With HSEsol+SOC, we obtain for the (001) surface of Sc2IrO6 in P42/mnm (14.0 Å film) a work function of 4.39 eV.
Calculations on Au8Ga3Sn2(100) surface in C2/m (film 13.4 angstroms in thickness) with DFT (PBEsol) yield a work function of 4.56 eV.
With DFT (PBEsol), we obtain for LaFeGe3(100) surface in I4mm (film 4.3 angstroms in thickness) a work function of 4.05 eV.
With DFT (PBEsol), we obtain for ScMoO2(11-20) surface in R-3m (film 10.6 angstroms in thickness) a work function of 2.33 eV.